formula  space group  system  functional  result
NbW3S8  Pmm2  +1.2% biaxial strain parallel to (010)  GFN1-xTB (tight binding)  density of states within about 0.4 eV of the Fermi level 0.312 states/eV per atom; energy relative to the unstrained cell 3.267 meV/atom; mean in-plane stress, positive in tension 2.381 GPa
CoZnO2  Cm  -  DFT-LDA  density of states within about 0.4 eV of the Fermi level 0.673 states/eV per atom; largest spin moment on one atom 2.070 μB